PET-OMat-S (machine-learned potential) run on GaHg₂CuSe₄ [Aem2] finished: volume = 26 Å³ per atom
SevenNet-0 (machine-learned potential) run on HfSc₂Sr₃O₉ [P-3m1] finished: volume = 14 Å³ per atom